Computed values

## CdBe2Se2S [Cc, no. 9]
PET-OMAD-S (machine-learned potential) results
speed of sound (shear waves, polycrystal): 2.761 km/s
Debye temperature derived from elastic moduli: 343.7 K

## K4OBr2 [I4/mmm, no. 139]
r2SCAN+D4 results
ΔEf: -1.72 eV/atom

## PtSnNb2S8, neutral Pt-on-Nb antisite (site 2 of 2) in a sheet, periodic cell with 36 atoms
optB88-vdW results
work function Φ: 5.85 eV

## MgHg2Zn2Te5 [I-4m2, no. 119], Au substituting for Mg, 1 in every 5 substituted
optB88-vdW results
theoretical maximum gap around the Fermi energy: 0.212 eV
theoretical E_gap (HOMO-LUMO): 0.000 eV